DFT results

r²SCAN+rVV10 predicts that the platinum telluride PtTe5 [No. 12] (remark: elastically unstable) has an elastic constant (C44) of 21.9 GPa, an elastic constant (C55) of 21.6 GPa, an elastic constant (C66) of 8.5 GPa, an elastic constant (C15) of -32.9 GPa, an elastic constant (C25) of 3.1 GPa and an elastic constant (C35) of -2.3 GPa.
r²SCAN gives SrCa4Zn [P4/mmm] an elastic constant (C11) of 40.2 GPa, an elastic constant (C12) of 4.5 GPa, an elastic constant (C13) of 14.3 GPa, an elastic constant (C33) of 29.9 GPa, an elastic constant (C44) of 12.9 GPa and an elastic constant (C66) of 7.8 GPa.
r²SCAN+rVV10 gives kesterite AgCuZnSnSe4 an elastic constant (C11) of 78.4 GPa, an elastic constant (C12) of 54.3 GPa, an elastic constant (C13) of 53.9 GPa, an elastic constant (C33) of 78.0 GPa, an elastic constant (C44) of 27.2 GPa and an elastic constant (C66) of 29.5 GPa.
r²SCAN predicts that intermetallic SrPtCuAl5 [No. 44] has an elastic constant (C11) of 160 GPa, an elastic constant (C12) of 60.6 GPa, an elastic constant (C13) of 36.8 GPa, an elastic constant (C22) of 175 GPa, an elastic constant (C23) of 52.6 GPa and an elastic constant (C33) of 157 GPa.